DFT results

At the RPBE//rev-vdW-DF2 level, ring-closed C(C(C)(CH$_2$))CHCHC(CO)CHCH adsorbed on ruthenium (10$\bar{1}$1) (remark: the same calculation in rev-vdW-DF2 missed its lab check) shows a ΔE$_{form}$ with CH$_4$, H$_2$O and H$_2$ gases as the energy reference of 12.11 eV. At the RPBE//rev-vdW-DF2 level, N* on Mo(321) (remark: the same calculation in rev-vdW-DF2 missed its lab check) shows a ΔE$_f$ [NH$_3$(g)/H$_2$(g) reference] of -0.50 eV.